DFT results

4H-SiC (No. 186), substitutional Ni on the C site, 4H polytype, quasi-cubic C site, charge q = 0, defect density 1 × 10²⁰ cm⁻³, orientation-averaged | r2SCAN + T-matrix and Boltzmann transport (remark: this method missed its lab check) | κ_lat at 300 K with the defects modeled as pure mass disorder: 229 W/(m·K) | LTC at 300 K with the defect modelled solely by changes in interatomic force constants: 130 W/(m·K)
amorphous InGaZnO_x (In/Ga/Zn molar ratio 3/1/2), In atom (bonded to 5 O; 3.01 Å from the defect) at interstitial H (charge -1; as a hydroxyl; nearest metals In at 2.6 Å, In at 2.7 Å, In at 3.0 Å, In at 3.0 Å and In at 3.1 Å) | HSE06 on r2SCAN geometries (remark: such values missed their lab check, which had only other elements; a learned potential made the glass; the structure isn't a minimum in HSE06; it may ionize in a larger cell; metals trap two of the electrons, and in HSE06 such forms are almost never as stable as charge +1; includes a lasting rearrangement of the glass) | QCC C_Q for In-115: 188 MHz
zinc-blende SiGe (No. 216), substitutional Pd on the Si site, ordered compound, not a random alloy, M_tot(q = 0) = 0 μB, M_tot(q = -1) = 1 μB | hybrid DFT (HSE06) (remark: the same atoms are lower as another defect; the spin is unsure) | E(-1/0) - E_VBM: 0.72 eV | E_CBM - E(-1/0): 0.37 eV
gaseous ReOCl3⁺, doublet, cation of: trichlorooxorhenium | ωB97X-D3(BJ) | ZPVE: 0.207 eV | lowest harmonic wavenumber ν̃_min: 65 cm⁻¹ | maximum harmonic wavenumber ν̃_max: 1140 cm⁻¹
α-cristobalite SiO2(101) surface with 4.9 single silanol groups per nm², O atom (in C7H11HfO2; bonded to H and Hf; accepting an H bond from O, donating an H bond to O) of the adsorbed product of the step O-Hf(MeCp)2(OMe)* + H2O → O-Hf(MeCp)(OH)(OMe)* + MeCpH (earlier: Hf(MeCp)2Me(OMe) binds at O-H and loses Me as CH4), at a coverage of 0.61/nm² | r2SCAN ΔSCF on r2SCAN+rVV10 geometries (remark: not checked against measurements; the product may have lower forms) | O 1s binding energy shift relative to O bonded to 2 H in gas-phase H2O: -2.62 eV | O 1s initial-state shift vs. O bound to 2 H in H2O(g): 0.25 eV | final-state contribution to the O 1s core-level shift relative to O bonded to 2 H in gas-phase H2O: -2.87 eV
short-circuited W(110)/wurtzite AlN(0001)/W(110) capacitor, 8 cation planes thick, bcc W strained to fit the film, abrupt single-domain model, polarized from bottom to top, with one N moved from the film's outermost layer into the electrode at the top interface, one per 42 Å², neutral cell | r2SCAN+rVV10 (remark: not checked against measurements) | energy to transfer that N atom into the electrode: 3.47 eV | ΔNe (Bader, defect to bottom electrode's own atoms): 0.01 | electrons transferred from defect to top-electrode atoms (Bader): -0.44 | Bader charge of the moved N: -1.45 e | depth of the moved N past the electrode's first metal plane: 0.97 Å
layered hexagonal (held flat) GaN with Sc on 8.33% of the cation sites, clamped to the wurtzite phase's (0001) plane at 0% biaxial strain, one quasi-random Ga44Sc4N48 cell | DFT (r2SCAN) (remark: not checked against measurements) | a: 3.212 Å | unit-cell parameter c: 5.085 Å
heavily doped Si (Fd-3m) with Te substituting for 1.56% of the host atoms (7.7×10²⁰ cm⁻³), without spin-orbit coupling, periodic arrangement of neutral dopant atoms, undoped bulk r2SCAN cell dimensions | LAK on r2SCAN geometries (remark: the same calculation in HSE06 missed its lab check) | calculated change in Eg on adding as many electrons to the undoped host in jellium: -0.009 eV | m*e,opt of the undoped host at matched carrier density with jellium compensation: 0.388 mₑ | unscreened plasma frequency of the undoped host with the same number of electrons in a jellium background: 2.35 eV
HfO2(001) (monoclinic phase, bare surface), etch step CH3Cl(g) → CH3 (on 1 O) + Cl (on 2 Hf) (CH3Cl breaking its C-Cl bond), A = 1.06 nm² per surface cell | ωB97M-V//r2SCAN+rVV10 (remark: not checked against measurements; the surface is metastable, as it has a lower form) | adsorption energy E_ads prior to reaction, with negative values for exothermic adsorption: -0.92 eV | energy of reaction, separated reactants to product: -2.14 eV
polar orthorhombic (Pca21) ZrO2 with Mg on 3.12% of the cation sites and compensating vacancies on 1.56% of the O sites, (111) film at +1% biaxial strain, one quasi-random Zr31MgO63 cell, uniform polarization reversal through the tetragonal structure | HSE06 on r2SCAN+rVV10 geometries | calculated electronic band gap (at the transition state): 5.5 eV
Si–Si bond rupture by HF in an aqueous medium for silicon modeled as SiH3-SiH3, 3 extra explicit H2O, [etchant] = 1 M, associative pathway | ωB97M-V/SMD//B3LYP-D4 (remark: this method missed its lab check; in ωB97M-V/SMD it lies below a neighboring minimum, so is no barrier from that side) | free energy of TS1 with respect to the isolated reactants at 25 °C (Si–F formation with 2 H transfers): 84.7 kJ mol⁻¹
ionizing electron–Mo(C2H4)(CO)5 collision producing Mo(C2H4)(CO)4 + CO⁺ + 2e in the gas phase | ωB97M-V//ωB97X-D3(BJ) (remark: not checked against measurements) | reaction threshold energy from thermochemistry at 0 K: 15.61 eV
W(110) (clean surface), reaction Mo(CO)6 → Mo(CO)5* + CO* at a full inhibitor layer of butylphosphonic acid (bound by BuPO3H2 → PC4H10O3* + ½ H2; 5.4 per nm²), less one molecule per cell,, A = 1.48 nm², P = 10 Pa | transition-state theory on rev-vdW-DF2//r2SCAN+rVV10 (remark: not checked against measurements; a higher saddle may lie on the way; from a constrained structure, not a true saddle; the inhibitors move aside, over an unknown barrier; the reference layer relaxed to a lower form; with estimated vibrations) | log10 of the surface reaction rate constant relative to the adsorbed state, k in s⁻¹, T = 250 °C: -16.8
splitting of chemisorbed Ti(C2H5)I3 into adsorbed Ti(C2H4)I3 and a hydrogen adatom on Al-terminated Al3Ti(110) | r2SCAN+rVV10//rev-vdW-DF2 (remark: this method puts whole depositions too far uphill; may include the slab's own magnetism) | ΔE_rxn (species adsorbed separately): 0.41 eV
Cu2O(100) with a bridging OH density of 5.6 nm⁻², as a model of the native oxide on Cu, butylphosphonic acid adsorbed, A = 1.43 nm², P = 10 Pa | transition-state theory on optB88-vdW//r2SCAN+rVV10 (remark: not checked against measurements) | log10(equilibrium coverage) of the molecularly adsorbed species at 250 °C, as a fraction of sites and with reactions neglected: -1.8
β-Ga2O3 (C2/m) with Ti on 2.5% of the Ga sites (9.5×10²⁰ cm⁻³), periodic array of neutral dopants, site beside 6 O, at the undoped r2SCAN lattice, no spin-orbit coupling | TASK on r2SCAN geometries (remark: not checked against measurements; one dopant per cell can't show mixed charge states) | number of free carriers each dopant contributes to the host bands: 0.00
SiHF2* ⟶ SiF2* + H* at the Si-terminated (011) facet of PtSi (lattice constants b < a < c) | harmonic transition-state theory on rev-vdW-DF2 (remark: this method missed its lab check on barriers) | log10 of the rate constant of the forward reaction in s⁻¹ at 200 °C: 8.0 | log10 of the rate constant of the forward reaction in s⁻¹ at 300 °C: 8.7 | log10 of the rate constant of the forward reaction in s⁻¹ at 400 °C: 9.2 | log10(k_rev/s⁻¹) at 300 °C, per site at unit coverages: 6.1
gas-phase dissociative electron attachment e⁻ + tBuOH → tBu + OH⁻, parent molecule: tert-butanol | B2GP-PLYP-D3(BJ)//ωB97X-D3(BJ) (remark: not checked against measurements) | reaction threshold energy from thermochemistry at 0 K: 2.20 eV
isolated neutral Ti–Pd atom pair, most stable electronic state found | scalar-relativistic r2SCAN | ΔE from the lowest to the next-lowest electronic configuration found at R = 1.8 Å: 0.30 eV | ΔE from the lowest to the next-lowest electronic configuration found at R = 2 Å: 0.06 eV
the gas-phase insertion MoO2Br2 + SiCl2 → MoO2(SiBrCl2)Br | ωB97X-D3(BJ) | reacting Mo-Br bond length in reactant 1: 2.38 Å | Mo-Br Mayer BO (reacting bond, reactant 1): 1.03 | q_Hirshfeld(Mo) in the first reactant: 0.83 e
B1 MgO, substitutional Cr on the Mg site, most favourable atomic arrangement for each defect charge | DFT (r2SCAN) (remark: not checked against measurements) | E(+1/+2) - E_VBM: 0.18 eV | pressure coefficient of the energy separation from the VBM up to the (+2/+1) level: -12 meV/GPa | d(EC − ET)/dp, +2/+1 level: 73 meV/GPa
isolated neutral Mn–Zn atom pair, energies in the center-of-mass system, collision at zero impact parameter, lowest state found | scalar-relativistic LDA (remark: not checked against measurements) | r_min(E = 1000 eV): 0.527 Å | r_min(E = 3000 eV): 0.3735 Å
bare RuAl(110), N atom (bonded to 2 H and C, and to Ru of the surface) of intact adsorbed tBuNH2, coverage 1.00 per nm² | RPBE ΔSCF on r2SCAN+rVV10 geometries (remark: not checked against measurements) | core-level N 1s binding-energy shift (relative to N bonded to 2 H and C in gaseous tBuNH2, after adding the adsorbate-free surface's work function): -0.15 eV
SiH4 adsorbed on amorphous Si3N4 with 4.3 F and 4.3 NH per nm², coverage 0.86 per nm², intact | r2SCAN+rVV10 (remark: one small patch, and a learned potential made the glass; the surface is metastable, as it has a lower form) | surface preparation energy (distortion to the adsorption geometry): 0.00 eV | adsorbate deformation energy: 0.00 eV | ΔE_int of the deformed adsorbate and slab: -0.28 eV | ΔEc,nl on adsorption (nonlocal dispersion term): -0.17 eV | zero-point vibrational energy difference upon adsorption: 0.03 eV | top harmonic vibrational wavenumber of the adsorbate: 2257 cm⁻¹